First-principles data

tungsten disilicide, [1-11] step on the (110) surface, C11b structure, unreconstructed, one layer high, from the vicinal (2 1 -1) surface with terraces 5.9 Å wide, second lowest-energy edge termination in PBEsol at midway chemical potentials, whose least coordinated atom is Si with 5 neighbours, with 1 more Si atom per period than the crystal and its terraces would have by r2SCAN+rVV10 on rescaled PBEsol geometries (remark: this method missed its lab check) -> step formation energy per period (chemical potentials midway between the pure elements' limits) 604 meV, step formation energy per length (chemical potentials midway between the pure elements' limits) 134.0 meV/Å, step formation energy per period (W-rich, at pure W's chemical potential) 851 meV, step formation energy per period (Si-rich, at pure Si's chemical potential) 358 meV
PF3* on Al/Ir-terminated IrAl(110), simulation cell of 1.02 nm² in the surface plane by rev-vdW-DF2 (remark: not checked against measurements) -> mean adsorption energy per adsorbate (negative if bound) (1.0 per nm²) -1.98 eV, mean adsorption energy per adsorbate (negative if bound) (2.0 per nm²) -1.99 eV, mean adsorption energy per adsorbate (negative if bound) (2.9 per nm²) -1.95 eV, mean adsorption energy per adsorbate (negative if bound) (3.9 per nm²) -1.93 eV, mean adsorption energy per adsorbate (negative if bound) (4.9 per nm²) -1.69 eV, mean adsorption energy per adsorbate (negative if bound) (5.9 per nm²) -1.41 eV
carbon interstitial impurity at the Σ75 asymmetric boundary in bcc molybdenum ((3 -4 0)/(2 -11 10), 52.2° misorientation), 140 sites prescreened with a machine-learned potential, this one at rank 102 from the most stable, 0.67 solute atoms per square nanometre by r2SCAN -> shortest C-Mo distance 1.98 Å, Bader charge of the C solute -1.57 e, Voronoi volume of the C solute 9.1 Å³
zinc-blende Si0.5Ge0.5, Fe interstitial (Fe_i), chemically ordered alloy, most stable configuration at every charge state by HSE06 (remark: not checked against measurements) -> change in formation energy at a hydrostatic volume change of -1.5% (charge 0) 20 meV, change in formation energy at a hydrostatic volume change of +1.5% (charge 0) -18 meV, change in formation energy at -2% biaxial strain in the (001) plane in the most favourable orientation (charge 0) 34 meV, change in formation energy at +2% biaxial strain in the (001) plane in the most favourable orientation (charge 0) -34 meV, change in formation energy at -1% strain under uniaxial stress along [110] in the most favourable orientation (charge 0) 7 meV, change in formation energy at +1% strain under uniaxial stress along [110] in the most favourable orientation (charge 0) -9 meV
cleavage of hydrogen from surface-bound AlHBr, with AlBr and H both staying adsorbed, on Al3Ti(110) terminated by aluminum by optB88-vdW//rev-vdW-DF2 (remark: the same calculation in rev-vdW-DF2 missed its lab check) -> activation barrier from the adsorbed reactant 0.37 eV
tellurium-doped GaAs (F-43m) with a dopant concentration of 3.4×10²⁰ atoms/cm³ (1.56% of the arsenic replaced), periodic dopants in charge state q = 0, undoped lattice parameters from r2SCAN, w/o SOC by LAK on r2SCAN geometries (remark: not checked against measurements; the sampled k-points may miss some valleys) -> Fermi level above the conduction band edge 0.468 eV
V-doped monoclinic ZrO2 (P21/c) with 12.5% of cation sites doped and charge-compensating cation vacancies on 3.12% of cation sites, stress-free, Zr27V4O64 SQS supercell, one configuration by LDA (remark: not checked against measurements) -> energy relative to the polar Pca21 phase -43.3 meV per formula unit
bixbyite In2O3 (Ia-3), S on O's site, charge +1, spin 1/2, about C1 symmetry, nucleus: In with 6 O at 2.11 to 2.33 Å, 4.58 Å from the atom with the most spin by PBEsol on HSE06 geometries (remark: this charge is never the stable one) -> quadrupole coupling eQVzz/h of ¹¹⁵In 124 MHz, net spin on the atom (in its Voronoi cell) 0.006 electrons
(110) face of CsCl-type RuAl with an isolated S adatom in each surface cell, lateral cell area of 101 Å² by r2SCAN + Boltzmann transport (remark: this method missed its lab check on pure metals) -> diffuseness 1 - p of electron scattering (share of drift momentum lost, 0 if specular) 0.603, added resistivity times thickness per surface of a thick film (averaged over current directions) 6.57 μΩ cm nm, added resistivity times thickness per surface of a thick film (current along [001]) 2.57 μΩ cm nm, added resistivity times thickness per surface of a thick film (current along [1-10]) 10.57 μΩ cm nm, diffuse-scattering cross-section per defect 19.2 Å², rise in resistivity times thickness over the clean surface's, scaled to one defect per nm² 2.10 μΩ cm nm
orthorhombic zirconium monosilicide (Cmcm), V_Zr-V_Si divacancy by PBEsol + transition-state theory with r2SCAN vibrations (remark: the same calculation in r2SCAN missed its lab check on diffusion in compounds; a lower path may exist) -> log10 of the defect's own diffusion coefficient in cm²/s at 300 °C (along b) -25.8
the gas-phase dissociative ionization e⁻ + ReO3H → ReO2H + O⁺ + 2 e⁻ by B2GP-PLYP-D3(BJ)//ωB97X-D3(BJ) (remark: not checked against measurements; a ground state's spin is unsure) -> thermochemical threshold energy at 0 K 20.60 eV
germanium-I, N on a lattice site (NGe), total magnetic moment 1 μB for q = 0 and 0 μB for q = -1, metastable configuration at q = 0 by HISS -> mass-weighted displacement ΔQ between the charge states (0/-1) 3.59 amu^½ Å, largest displacement of an atom between the charge states (0/-1) 0.30 Å
brookite TiO2 with 1 Zn substituting for Ti and 1 O vacancy per 8 formula units, lowest-energy configuration found, zero stress by LDA (remark: the same calculation in r2SCAN+rVV10 missed its lab check; these methods wrongly put other TiO2 phases below rutile; the brookite cell's phonons weren't tested) -> energy relative to the rutile phase -19.1 meV per formula unit
gaseous TaCl2I, name: dichloroiodotantalum by r2SCAN-D4//ωB97X-D3(BJ) (remark: not checked against measurements; probably a little low, as the bonds to iodine come out too short) -> anion vertical detachment energy 1.84 eV
gas-phase ion-pair formation e⁻ + Ru(EtCp)Me(CO)2 → RuMe(CO)2⁺ + EtCp⁻ + e⁻ by r2SCAN-D4//ωB97X-D3(BJ) (remark: not checked against measurements) -> thermochemical threshold energy at 0 K 9.67 eV
gas-phase dissociative electron attachment e⁻ + InH2(hmds) → InH(hmds) + H⁻, hmds: bis(trimethylsilyl)amido by r2SCAN-D4//ωB97X-D3(BJ) (remark: not checked against measurements) -> thermochemical threshold energy at 0 K 2.14 eV
gaseous SiF2ClBr, name: bromochlorodifluorosilane by ωB97M-V//ωB97X-D3(BJ) (remark: not checked against measurements) -> adiabatic electron affinity 0.68 eV, anion vertical detachment energy 2.80 eV
pristine (101) facet of anatase TiO2, Cl atom (in Cl3Hf; bonded to Hf, and to Ti of the surface; one of 2 alike) of the adsorbed product of the step HfCl4 → HfCl3* + Cl*, areal coverage of 0.86 per square nanometer by HSE06 ΔSCF on r2SCAN+rVV10 geometries (remark: not checked against measurements; the product may have lower forms) -> core-level Cl 2p3/2 binding-energy shift (relative to Cl bonded to Hf in gaseous HfCl4) -2.34 eV
fluorosilicate glass (SiOF) with 7% F (modelled as Si36F8O68), reaction Si-F + NH3 → Si-NH2 + HF of one molecule with one Si-F bond, at one 1.58 Å bond picked for a low product, with the attacked Si bonded to 1 F and 3 O, and the leaving F to 1 Si by r2SCAN+rVV10 (remark: the glass is a bond-switching model) -> calculated gap of the cell at Γ (before the molecule comes) 6.39 eV, calculated gap of the cell at Γ (with the molecule beside it, before it reacts) 5.88 eV, calculated gap of the cell at Γ (at the transition state) 5.71 eV, calculated gap of the cell at Γ (in the product) 5.00 eV
amorphous indium-zinc oxide (1:5 In:Zn), Zn atom (bonded to 5 O at 2.00 to 2.19 Å), non-defective cell, melt-quench realization 2 by r2SCAN (remark: such values missed their lab check; a learned potential made the glass) -> quadrupole coupling C_Q of ⁶⁷Zn -9.2 MHz, field-gradient asymmetry η 0.69
Ba_i in amorphous Si3N4, average of the lowest-energy sites of the cells by r2SCAN+rVV10 on r2SCAN geometries (remark: not checked against measurements; a learned potential made the glass; the guest binds to a flaw of the glass in some cells; a charge between them is left out, as it didn't stay on the guest) -> transition level above valence band (+2/0) 1.13 eV
In in place of one W atom 3.1 Å below the W(100) surface by BEEF-vdW on rescaled rev-vdW-DF2 geometries (remark: the same calculation in rev-vdW-DF2 missed its lab check on pure metals) -> substitution energy (In taken from gaseous InH3 minus 3/2 H2, W returned to solid W) 0.01 eV, segregation energy (from the like site 4.6 Å deep, negative if this site is favored) -0.37 eV
cubic Li3Au (Fm-3m), structure optimized with r2SCAN by LAK + Boltzmann transport with a constant relaxation time (remark: the same calculation in r2SCAN missed its lab check on Hall coefficients for a constant mean free path; the lattice has imaginary phonons at 295 K in one or more functionals; the mean Hall coefficient's sign depends on the scattering that is assumed) -> ordinary weak-field Hall coefficient at 295 K (negative if electron-like) 0.801 ×10⁻¹⁰ m³/C
wurtzite gallium nitride (P63mc), Ga on the N site (GaN), total magnetic moment 2 μB for q = +2 and 3 μB for q = +1 by r2SCAN (remark: the carrier changes its orbital on the way; such barriers missed their lab check, and real ones can be far lower) -> classical capture barrier from the configuration-coordinate curves (electron capture at charge +2) 0.34 eV, Marcus capture barrier (electron capture at charge +2) 0.59 eV, Marcus capture barrier (hole capture at charge +1) 0.00 eV